Task: estimate the PBEsol result for Pd6YSb (space group P4/mmm).
Answer: enthalpy of formation -0.62 eV/atom